Computed values

We ran ωB97X-D3(BJ) on the gas-phase oxidative addition Ir(C2H4)(acac) + CH4 → IrH(C2H4)(acac)(CH3) (acac: acetylacetonate) and found that its Ir Hirshfeld charge (first reactant) is 0.18 e, its R_C–H (reacting bond in reactant 2) is 1.10 Å, its Mayer bond order (MBO) of the reactive C–H bond in the second reactant is 1.00 and its carbon partial charge in reactant 2 (Hirshfeld scheme) is -0.17 e.